Calculated properties

Calculations on the reaction Ru(dmpd)2* → Ru(CH3C(CH)CHC(CH2)CH3)(dmpd)* + H* on Ru(0001) precovered with 3.8 NH per nm² (1.59 nm² cell, dmpd: 2,4-dimethylpentadienyl) with harmonic transition-state theory on optB88-vdW//rev-vdW-DF2 (remark: the same calculation in rev-vdW-DF2 missed its lab check on clean surfaces' barriers; the barrier may be too low, as DFT didn't follow the whole path; any barrier to entering the layer is left out; may be too fast, as any rise to the separated fragments isn't counted) yield a log10 γ (reaction probability per gas-phase collision with the surface, no blocking by the layer, 300 °C) of -2.8.

With harmonic transition-state theory on r2SCAN+rVV10//rev-vdW-DF2, we obtain for the reaction Cu(acac)2* → Cu(acac)* + acac* on Al-terminated θ-CuAl2(001) precovered with 3.8 CH3 per nm² (1.83 nm² cell, acac: acetylacetonate) (remark: the same calculation in rev-vdW-DF2 missed its lab check on clean surfaces' barriers; the barrier may be far too high, as the path may not begin at the reactant's lowest pose; the surface itself rearranges; the layer rearranges into a higher form than its reference, and a lower one may exist; the search may have missed a lower arrangement of the layer; an earlier saddle may be higher; may be too fast, as any rise to the separated fragments isn't counted) a log10 γ (reaction probability per gas-phase collision with the surface, no blocking by the layer, 300 °C) of 0.0.

With harmonic transition-state theory on RPBE//rev-vdW-DF2, we obtain for the reaction MoCl4* → MoCl3* + Cl* on Mo(110) precovered with 10.7 H per nm² (1.12 nm² cell) (remark: may be too fast, as any rise to the separated fragments isn't counted) a log10 γ (reaction probability per gas-phase collision with the surface, no blocking by the layer, 300 °C) of 0.0.

With harmonic transition-state theory on RPBE//rev-vdW-DF2, we obtain for the reaction Rh(acac)(CO)2* → Rh(CH3C(O)CHC(CH2)O)(CO)2* + H* on Rh(111) precovered with 5.1 O per nm² (1.57 nm² cell, acac: acetylacetonate) (remark: may be too fast, as any rise to the separated fragments isn't counted) a log10 γ (reaction probability per gas-phase collision with the surface, no blocking by the layer, 300 °C) of -13.7.

Calculations on the reaction O2* → 2 O* on Ir(111) precovered with 5.8 O per nm² (1.03 nm² cell) with harmonic transition-state theory on RPBE//rev-vdW-DF2 (remark: any barrier to entering the layer is left out) yield a log10 γ (reaction probability per gas-phase collision with the surface, no blocking by the layer, 300 °C) of -1.7.